DFT results

TiVSiGe [Pmm2], In at the Si position, x_In = 12.5% / r2SCAN / a 2.924 angstrom / b-axis length 8.225 angstrom / unit-cell edge length c 4.926 angstrom / average distance from the dopant site to its 12 nearest neighbors 2.822 angstrom / volume change per atom 2.061 %
Sb2Se2Te [R3m], P substituting for Te, 1 in 7 / r2SCAN+D3(BJ) / a 4.074 angstrom / unit-cell edge length c 29.53 angstrom / average distance from the dopant site to its 3 nearest neighbors 2.607 angstrom / volume change per atom -1.752 %